CaPd₄In₂ intermetallic, (100) thin film, roughly 12 angstroms thick, using the ordered phase's crystallographic axes, outermost calcium atoms replaced by magnesium
functional: PBEsol
density of states within about 0.2 eV of the Fermi level: 0.434 states/eV per atom

cesium gadolinium telluride CsGdTe₄ (space group #125), (100)-oriented surface, 10.2 Å thick film
functional: HSE06
ionization potential: 4.80 eV

iridium nickel selenide IrNi₃Se₈ (space group #164)
functional: HSE06+D3(BJ)
density of states within about 0.4 eV of the Fermi level: 0.238 states/eV per atom

Ni₃Cu intermetallic (space group #12), (010)-oriented surface, 7.4 Å thick film
functional: r²SCAN
density of states within about 0.2 eV of the Fermi level: 0.854 states/eV per atom
spin polarisation near the Fermi level: -65.68 %
largest spin moment on one atom: 0.850 μB

nickel molybdenum germanide Ni₂MoGe₃ (space group #26), Al(Ge) center (next to 4 Mo and 2 Ni), 1 out of 12
functional: HSE06
density of states within about 0.4 eV of the Fermi level: 0.202 states/eV per atom

palladium telluride Pd₂Te (space group #139), (001)-oriented surface, 8.2 Å thick film
functional: r2SCAN+rVV10
surface energy: 1.33 J/m²

CsMnTe2 (space group P-1)
functional: HSE06
calculated widest gap near the Fermi level: 0.709 eV
calculated gap between filled and empty levels: 0.110 eV
largest spin moment on one atom: 4.191 μB

Sr₂Mg₂SiGe (space group #99), neutral Mg(Ge) center, pure-element reservoirs, 24-atom supercell
functional: r²SCAN
defect formation energy: 2.89 eV